Nb2W2Al11Zn in Immm, middle pair; r2SCAN meta-GGA; minimum Zn–Zn separation: 3.803 angstrom
ZnFe7 in Im-3m, cubic, dopants far apart; r2SCAN meta-GGA; minimum Zn–Zn separation: 4.976 angstrom